Computed values

Calculations on the first transition state in the aqueous cleavage of the Si-N bond of Si(NH2)3-NHCH3 (a cluster model of SiCN) by F⁻ (3 further explicit waters, etchant at 1 mol/L, associative path; at this point: Si-F forms) with B3LYP-D4/C-PCM yield a Si–N distance to the leaving group of 1.777 Å, a magnitude of the imaginary frequency ν‡ of 156 1/cm, a length of the partially formed Si-F bond of 2.362 Å and an angle between the incoming and leaving groups at the reaction center of 176 degrees. Calculations on the first intermediate in the aqueous cleavage of the Si-N bond of SiF3-NH2 (a cluster model of silicon nitride) by F⁻ (3 further explicit waters, etchant at 1 mol/L, associative path; at this point: adduct) with B3LYP-D4/C-PCM yield a Si–N distance to the leaving group of 1.723 Å. With B3LYP-D4/C-PCM, we obtain for the first transition state in the aqueous cleavage of the Si-N bond of Si(NH2)3-NHSi(NH2)3 (a cluster model of silicon nitride) by acid hydrolysis with H3O⁺ (3 further explicit waters, etchant at 1 mol/L, associative path; at this point: Si-O forms) a Si–N distance to the leaving group of 1.704 Å, a magnitude of the imaginary frequency ν‡ of 130 1/cm, a length of the partially formed Si-O bond of 2.331 Å and an angle between the incoming and leaving groups at the reaction center of 86 degrees. With B3LYP-D4/C-PCM, we obtain for transition state 3 for aqueous-phase rupture of the Si–N bond by OH⁻ in a Si(NHSiH3)(NH2)2-NHSiH3 cluster representing silicon nitride (3 further explicit waters, etchant at 1 mol/L, associative path; at this point: Si-N breaks) a Si–N distance to the leaving group of 2.457 Å and a magnitude of the imaginary frequency ν‡ of 98 1/cm. Calculations on the reactant complex of the gas-phase protolysis Si(CH3)3(N(CH3)2) + HCOOH → Si(CH3)3(OCHO) + HN(CH3)2 (singlet) with ωB97X-D3(BJ) yield a Si-N bond length (bond that breaks during the reaction) of 1.77 Å, a Si–N Mayer BO (bond cleaved in the reaction) of 0.94, a H-O bond length (bond that breaks during the reaction) of 1.03 Å, a H–O Mayer BO (bond cleaved in the reaction) of 0.85, a r(Si–O) for the bond made in the reaction of 3.55 Å and a Mayer bond order of the Si–O bond formed in the reaction of 0.00. With B3LYP-D4/C-PCM, we obtain for the sixth transition state in the aqueous cleavage of the Si-N bond of Si(NH2)F2-NHSiH3 (a cluster model of silicon nitride) by water (helped by H3PO4) (3 further explicit waters, etchant at 1 mol/L, associative path; at this point: Si-O forms) a Si–N distance to the leaving group of 1.903 Å, a magnitude of the imaginary frequency ν‡ of 87 1/cm, a length of the partially formed Si-O bond of 2.865 Å and an angle between the incoming and leaving groups at the reaction center of 89 degrees. Calculations on the product complex of the gas-phase reaction Si(CH3)3(NHSi(CH3)3) + Si(OH)(OSiH3)3 → Si(CH3)3(OSi(OSiH3)3) + Si(CH3)3(NH2) (singlet; second reactant: a molecular model of a lone silanol; surface modeled: silica) with ωB97X-D3(BJ) yield a Si-N bond length (bond that breaks during the reaction) of 4.16 Å, a Si–N Mayer BO (bond cleaved in the reaction) of 0.00, a H-O bond length (bond that breaks during the reaction) of 2.15 Å, a H–O Mayer BO (bond cleaved in the reaction) of 0.03, a r(Si–O) for the bond made in the reaction of 1.66 Å and a Mayer bond order of the Si–O bond formed in the reaction of 1.00. Calculations on the fifth transition state in the aqueous cleavage of the Si-N bond of Si(NH2)3-N(SiH3)2 (a cluster model of silicon nitride) by acid hydrolysis with H3O⁺ (3 further explicit waters, etchant at 1 mol/L, associative path; at this point: H transfer) with B3LYP-D4/C-PCM yield a Si–N distance to the leaving group of 2.017 Å and a magnitude of the imaginary frequency ν‡ of 996 1/cm. Calculations on the first intermediate in the aqueous cleavage of the Si-N bond of Si(NH2)2F-N(SiH3)2 (a cluster model of silicon nitride) by water (helped by H3PO4) (3 further explicit waters, etchant at 1 mol/L, associative path; at this point: adduct) with B3LYP-D4/C-PCM yield a Si–N distance to the leaving group of 1.736 Å, a silicon–oxygen distance in the new bond of 1.859 Å and a ∠(new ligand–central atom–leaving group) of 91 degrees. With B3LYP-D4/C-PCM, we obtain for the first transition state in the aqueous cleavage of the Si-N bond of Si(NH2)2(OH)-NHSiH3 (a cluster model of silicon nitride) by F⁻ (3 further explicit waters, etchant at 1 mol/L, associative path; at this point: Si-F forms) a Si–N distance to the leaving group of 1.725 Å, a magnitude of the imaginary frequency ν‡ of 79 1/cm, a length of the partially formed Si-F bond of 2.452 Å and an angle between the incoming and leaving groups at the reaction center of 75 degrees. With B3LYP-D4/C-PCM, we obtain for the first transition state in the aqueous cleavage of the Si-N bond of Si(OSiH3)(NH2)2-NHSiH3 (a cluster model of silicon oxynitride) by HF (3 further explicit waters, etchant at 1 mol/L, associative path; at this point: Si-F forms) a Si–N distance to the leaving group of 1.698 Å, a magnitude of the imaginary frequency ν‡ of 78 1/cm, a length of the partially formed Si-F bond of 2.605 Å and an angle between the incoming and leaving groups at the reaction center of 78 degrees. Calculations on the second reaction intermediate for cleavage of the Si–N bond in SiH(OH)2-NHSiH3 (silicon nitride cluster model) by OH⁻ in aqueous solution (3 further explicit waters, etchant at 1 mol/L, associative path; at this point: adduct) with B3LYP-D4/C-PCM yield a Si–N distance to the leaving group of 2.135 Å. Calculations on the fourth transition state in the aqueous cleavage of the Si-N bond of Si(NH2)3-NHSi(OH)3 (a cluster model of silicon nitride) by water (helped by H3PO4) (3 further explicit waters, etchant at 1 mol/L, associative path; at this point: Si-O forms) with B3LYP-D4/C-PCM yield a Si–N distance to the leaving group of 1.710 Å, a magnitude of the imaginary frequency ν‡ of 87 1/cm, a length of the partially formed Si-O bond of 3.030 Å and an angle between the incoming and leaving groups at the reaction center of 169 degrees. With B3LYP-D4/C-PCM, we obtain for the second transition state in the aqueous cleavage of the Si-N bond of SiF2-NH in the ring SiF2NH(SiH2NH)2 (a cluster model of silicon nitride) by F⁻ (3 further explicit waters, etchant at 1 mol/L, associative path; at this point: 2 H transfers) a Si–N distance to the leaving group of 1.873 Å and a magnitude of the imaginary frequency ν‡ of 762 1/cm. With ωB97X-D3(BJ), we obtain for the transition state of the gas-phase reaction Si(CH3)3(NHSi(CH3)3) + Si(NH2)4 → Si(CH3)3(NHSi(NH2)3) + Si(CH3)3(NH2) (singlet path; second reactant: a molecular model of an amino group; surface modeled: silicon nitride) a length of the breaking Si–N bond of 1.87 Å, a breaking-bond Si-N MBO of 0.79, a length of the breaking H–N bond of 1.56 Å, a breaking-bond H-N MBO of 0.20, a r_Si–N (forming bond) of 2.30 Å and a BO_Mayer(Si–N) of the forming bond of 0.45. With B3LYP-D4/C-PCM, we obtain for the second intermediate in the NH3-assisted hydrolysis of the Si–N bond of Si(NH2)3-NH2 (silicon nitride cluster model) in aqueous solution (3 further explicit waters, etchant at 1 mol/L, associative path; at this point: adduct) a Si–N distance to the leaving group of 1.775 Å, a silicon–oxygen distance in the new bond of 1.743 Å and a ∠(new ligand–central atom–leaving group) of 95 degrees.